Calculations on the trigonal Li2TeF6(11-20) surface (space group P-31m, trigonal) (slab thickness = 10.1 Å) with HSEsol yield an E_vac − E_CBM of 2.70 eV.
With rev-vdW-DF2, we obtain for As_Si in tetragonal NbSiSe (space group P4/nmm, tetragonal) (1/8 substitution) a DOS near EF (about ±0.4 eV) of 0.420 states/eV per atom.
With DFT (r2SCAN), we obtain for the tetragonal Zn4Ag4Au(110) surface (space group I4/mmm, tetragonal) (slab thickness = 12.4 Å) (remark: doubtful) a workfunction of 4.36 eV.
Calculations on the tetragonal GaAuMg2Se4(100) surface (space group I-42m, tetragonal) (slab thickness = 11.9 Å) with DFT (r2SCAN) yield an ionization potential (IP) of 6.24 eV.
Calculations on FeAsSe (space group P21/c) with DFT (PBEsol) yield a heat of formation of -0.43 eV atom⁻¹.
With DFT (PBEsol), we obtain for H_i (q = 0) in monoclinic strontium stannate (space group P21/m, monoclinic) (supercell size: 30 atoms, reference: pure elements) a defect formation energy of 0.39 eV.
With HSE06+D3(BJ), we obtain for Be_In in trigonal InSiTe3 (space group P-31m, trigonal) (1/6 substitution) a calculated largest energy gap near the Fermi level of 0.616 eV and a calculated energy gap between occupied and unoccupied states of 0.000 eV.
Calculations on the (10-10) surface of CoNiAs (space group P-62m) (15.6 Å film) with hybrid DFT (HSE06) (remark: doubtful: it includes the strain energy of another functional's geometry) yield a surface energy γ of 1.78 J/m^2.